{"compound": "Pd-In compound Pd2In3", "space_group": "P-3m1, trigonal", "system": "uniaxially strained by +1% along [11-20]", "method": "PET-OMat-S (machine-learned potential)", "average volume per atom [Å³ per atom]": 21}
{"compound": "LaMg", "space_group": "Imma", "method": "PBEsol", "λ": 0.616, "mean free path le of conduction electrons at 300 K [nm]": 3.437}
{"compound": "Hf2AlSi2 (hafnium aluminum silicide)", "space_group": "Immm, orthorhombic", "system": "(010) biaxial strain, ε = +1.6%", "method": "r2SCAN", "remark": "without LO-TO splitting", "top zone-centre optical mode [cm⁻¹]": 456}
{"compound": "Al-Ga compound AlGa11", "space_group": "Cm, monoclinic", "method": "HSE06", "electronic density of states near the Fermi level (within about 0.4 eV) [states/eV per atom]": 0.191}